First-principles data

At the r2SCAN meta-GGA level, Ni$_{2}$Pt$_{3}$Ge (Cmmm) shows a product of resistivity and electron mean free path along the least favourable axis of 19.7 ×10⁻¹⁶ Ω m².
At the r2SCAN meta-GGA level, Sc2HfZr (R3m) shows a product of resistivity and electron mean free path along the least favourable axis of 26.7 ×10⁻¹⁶ Ω m² and a spin polarisation of the current of 2 %.
At the r2SCAN meta-GGA level, Ba$_{3}$Pt$_{4}$In$_{4}$ (Immm) shows a product of resistivity and electron mean free path along the least favourable axis of 40.9 ×10⁻¹⁶ Ω m².
At the r2SCAN meta-GGA level, Y$_{3}$RhAg$_{2}$ (Cmmm) shows a product of resistivity and electron mean free path along the least favourable axis of 15.3 ×10⁻¹⁶ Ω m².
According to r2SCAN meta-GGA, BaGa$_{2}$Al (Pnma) has a product of resistivity and electron mean free path along the least favourable axis of 70.4 ×10⁻¹⁶ Ω m².
According to r2SCAN meta-GGA, Sc$_{3}$SiN$_{2}$ (P6$_{3}$/mmc) has a product of resistivity and electron mean free path along the least favourable axis of 108 ×10⁻¹⁶ Ω m².
According to r2SCAN meta-GGA, ordered Sr$_{0.5}$Ca$_{0.5}$Zn (P4/mmm) has a product of resistivity and electron mean free path along the least favourable axis of 13.2 ×10⁻¹⁶ Ω m².
At the r2SCAN meta-GGA level, BaFe2P2 (I4/mmm) shows a product of resistivity and electron mean free path along the least favourable axis of 104 ×10⁻¹⁶ Ω m².